DFT results

| Formula | Space group | System | Theory | Result |
|---|---|---|---|---|
| AgCu4Sn | F-43m | - | PBEsol | lowest optical phonon at the zone centre (negative if imaginary) 66.06 cm⁻¹ |
| Ba2LuBiO6 | R-3 | - | r2SCAN | lowest optical phonon at the zone centre (negative if imaginary) 19.16 cm⁻¹; mean electronic relative permittivity 4.599; long-wavelength refractive index (mean over directions) 2.144; birefringence (extraordinary less ordinary index) -0.011 |
| SrLaAuSTe2 | Cmcm | - | r2SCAN | lowest optical phonon at the zone centre (negative if imaginary) -25.65 cm⁻¹ |
| Cr2Ir | Cmcm | +1.12% shear, axes [100] and [010] | PET-OMat-S (machine-learned potential) | lowest optical phonon at the zone centre (negative if imaginary) 100.1 cm⁻¹ |